Simulation summary

## SiOCN (amorphous, 11 at% H, model formula Si40O40N18C10H14), reaction Si-C + HCl → Si-Cl + H-C of one molecule with one Si-C bond, at one 1.88 Å bond picked as typical, with the attacked Si bonded to 2 O, 1 N and 1 C, and the leaving C to 4 Si at angles of 105°, 111° and 122° to the bond, with the molecule beside it, before it reacts
r2SCAN+rVV10 results
remark: the glass is a bond-switching model
distance between the attacked Si and the leaving C: 1.88 angstrom
r(Si_attacked–Cl_molecule): 5.42 angstrom
separation between the incoming molecule's Cl and the transferred H: 1.32 angstrom
distance between the leaving C and the transferred H: 5.90 angstrom

## Si30C10O55H30 model of organosilicate glass (SiCOH) with a methyl-to-silicon ratio of 1:3, reaction Si-CH3 + CH3OH → Si-OCH3 + CH4 of one molecule with one Si-CH3 bond, molecule alongside one representative 1.84 Å linkage but not yet reacted, for attack on Si (linked to 3 O, 1 C) with C leaving (linked to 3 H, 1 Si, at 109°/111°/112° to the bond)
r2SCAN+rVV10 results
remark: the glass is a bond-switching model
distance between the attacked Si and the leaving C: 1.84 angstrom
r(Si_attacked–O_molecule): 5.58 angstrom
separation between the incoming molecule's O and the transferred H: 0.97 angstrom
distance between the leaving C and the transferred H: 5.43 angstrom

## porous OSG (SiCOH) with CH3/Si = 2/3 (Si27C18O45H54 cell), reaction Si-CH3 + HBr → Si-Br + CH4 of one molecule with one Si-CH3 bond, unreacted molecule beside one 1.84 Å bond chosen for a low-energy saddle point, where the attacked Si has 3 O and 1 C neighbours and the leaving C has 3 H and 1 Si, its other bonds lying at 111°, 111° and 112° to this one
r2SCAN+rVV10 results
remark: the glass is a bond-switching model
distance between the attacked Si and the leaving C: 1.84 angstrom
r(Si_attacked–Br_molecule): 4.69 angstrom
separation between the incoming molecule's Br and the transferred H: 1.44 angstrom
distance between the leaving C and the transferred H: 5.71 angstrom